Q: What does PBEsol give for NbSn2Te6 (space group C2/m, no. 12) (remark: doubtful: the average over energy may be far from the value at the Fermi level itself, and can even change the other way)?
A: The density of states within about 0.2 eV of the Fermi energy is 0.462 states/eV per atom.

Task: estimate the r²SCAN result for A15 Mo3Ir ((110) biaxial strain, ε = -0.75%).
Answer: density of states within about 0.2 eV of the Fermi energy 1.127 states/eV per atom, E_strain 2.601 meV atom⁻¹ and direction-averaged in-plane stress σip (positive for tension) -3.414 GPa

Q: What does LDA give for LiPtInGa (space group F-43m) (on the lattice of LiPtAgGa)?
A: The density of states within about 0.2 eV of the Fermi energy is 0.239 states/eV per atom and the average electron speed at the Fermi level is 10.49 10⁵ m/s.

Q: What does r²SCAN+rVV10 give for GeGa2Te4 (space group R-3m, no. 166)?
A: The density of states within about 0.2 eV of the Fermi energy is 0.298 states/eV per atom.

Task: estimate the PBE result for ordered CoP0.5As0.5 (space group Pmc2_1, no. 26) (under biaxial strain of -3.6% in the (001) plane, other dimensions fixed).
Answer: density of states within about 0.2 eV of the Fermi energy 0.447 states/eV per atom

Q: What does r²SCAN+D3(BJ)-ATM give for Ta2CN (space group P3m1) (-3% biaxial strain in the (0001) plane)?
A: The density of states within about 0.2 eV of the Fermi energy is 0.502 states/eV per atom, the average electron speed at the Fermi level is 3.995 10⁵ m/s, the E_strain is 24.18 meV atom⁻¹ and the direction-averaged in-plane stress σip (positive for tension) is -10.17 GPa.

Q: What does PBE give for ordered Hf0.5Zr0.5N (space group C2/m, no. 12) (under biaxial strain of +2.4% in the (010) plane, other dimensions fixed)?
A: The density of states within about 0.2 eV of the Fermi energy is 0.319 states/eV per atom.

Task: estimate the revPBE result for Heusler Ni2ZnGe.
Answer: density of states within about 0.2 eV of the Fermi energy 0.546 states/eV per atom and average electron speed at the Fermi level 5.702 10⁵ m/s

Task: estimate the PBEsol result for MnFe3 (space group P2/m, no. 10).
Answer: density of states within about 0.2 eV of the Fermi energy 1.049 states/eV per atom, average electron speed at the Fermi level 2.568 10⁵ m/s, spin polarization around the Fermi energy 43.74 % and largest atomic spin magnetic moment 2.193 μ_B

Task: estimate the PBEsol result for Ta2Se3 (space group P2_1/m, no. 11).
Answer: density of states within about 0.2 eV of the Fermi energy 0.429 states/eV per atom

Task: estimate the PW91 result for AuPO2 (space group R-3m, no. 166) (remark: doubtful).
Answer: density of states within about 0.2 eV of the Fermi energy 0.089 states/eV per atom

Q: What does PBE give for Hf2SiO (space group R-3m, no. 166) (remark: doubtful)?
A: The density of states within about 0.2 eV of the Fermi energy is 0.248 states/eV per atom.